{"formula": "ClLiO2", "sg": "P42/ncm, #138", "case": "free-standing 2D crystal, 2-layer-thick film", "xc": "PBEsol+D3(BJ)", "electron affinity [eV]": 1.2}
{"formula": "Bi2F8Zn", "sg": "C2/m, #12", "case": "(010)-oriented surface, 7.3 Å slab", "xc": "HISS", "electron affinity [eV]": 2.6}
{"formula": "MgZn4Se4Te", "sg": "Imm2", "case": "(100) surface, 8.2 Å film", "xc": "GGA-PBEsol", "electron affinity [eV]": 3.8}
{"formula": "Rb2AgTaS4", "sg": "Fddd", "case": "(010) surface, 13.5 Å film", "xc": "HSE", "electron affinity [eV]": 2.4}
{"formula": "Br2Cl2MgRb2", "sg": "I4/mmm, #139", "case": "(001)-oriented surface, 8.4 Å slab", "xc": "r²SCAN", "electron affinity [eV]": 1.1}
{"formula": "HfO6TaV", "sg": "P42nm, #102", "case": "(100)-oriented surface, 9.5 Å slab", "xc": "r²SCAN", "electron affinity [eV]": 4.9}
{"formula": "BeTlCl3", "sg": "C2/m", "case": "(110) surface, 20.4 Å film", "xc": "r²SCAN", "electron affinity [eV]": 2.6}
{"formula": "CuF4Na2", "sg": "P21/c, #14", "case": "(010)-oriented surface, 4.6 Å slab", "xc": "GGA-PBEsol", "electron affinity [eV]": 4.4}
{"formula": "ordered GaTe0.5Se0.5", "sg": "P63mc, #186", "case": "free-standing 2D crystal, 2-layer-thick film", "xc": "HSE06+D3", "remark": "doubtful", "electron affinity [eV]": 4.2}
{"formula": "Cd3SSe2", "sg": "Cc", "case": "(010) surface, 19.1 Å film", "xc": "HISS", "electron affinity [eV]": 4.3}
{"formula": "silver(I) selenate", "sg": "Fddd, #70", "case": "(001)-oriented surface, 12.5 Å slab", "xc": "BLYP+D3(BJ)", "electron affinity [eV]": 5.1}
{"formula": "At2Cd", "sg": "R-3m, #166", "case": "free-standing 2D crystal, 1-layer-thick film", "xc": "r²SCAN+D3(BJ)", "electron affinity [eV]": 3.7}
{"formula": "Cs2I6Th", "sg": "P-3m1, #164", "case": "(10-10)-oriented surface, 7.2 Å slab", "xc": "r²SCAN+rVV10", "electron affinity [eV]": 2.3}
{"formula": "YSbS3", "sg": "P21/m", "case": "(010) surface, 6.1 Å film", "xc": "HISS", "electron affinity [eV]": 4.1}
{"formula": "GaGe2Na5", "sg": "P21/m, #11", "case": "(100)-oriented surface, 11.1 Å slab", "xc": "r²SCAN+SOC", "electron affinity [eV]": 2.4}
{"formula": "Ga2N3Sc", "sg": "Cmc21, #36", "case": "(010)-oriented surface, 8.6 Å slab", "xc": "GGA-PBEsol", "electron affinity [eV]": 3.5}